First-principles data

[HSE] AuAlSe2 [I-42d], on the lattice of AgAlSe2: calculated lowest direct band-gap energy E_dir = 1.108 eV, harmonic mean of the directional hole effective masses = 0.356 m₀